Computed values

Calculations on Cs2PdAg2 (R-3m) with r²SCAN yield a calculated bandgap of 0.0 eV.